Simulation summary

SnO2 glass, one H2 molecule, at one cell's bottleneck, in a ring of 4 Sn and 4 O atoms, centred 1.6 Å from the nearest atom of the undisturbed glass, closest contact H to O 1.79 Å by r²SCAN on r²SCAN+rVV10 geometries (remark: not checked against measurements; a learned potential made the glass; for the intact gas, which may also react with the glass) → activation energy for permeation, from the gas phase to the top of the easiest path through the glass 3.12 eV, diffusion energy barrier ΔE_diff (top of the easiest pathway through the glass, with the lowest-energy site as zero) 3.14 eV